Computed values

an O vacancy near the interface of amorphous ZrO2 on amorphous Al2O3, 3.0 Å into the amorphous Al2O3 from interface 1, at a site bonded to 3 Al / TASK (remark: one site in one model; the glass itself may hold the carrier; not converged with the cell's size; a lower structure may be missing; the same calculation in HSE06 missed its lab check) / transition level above valence band of amorphous ZrO2 (+2/0): 3.86 eV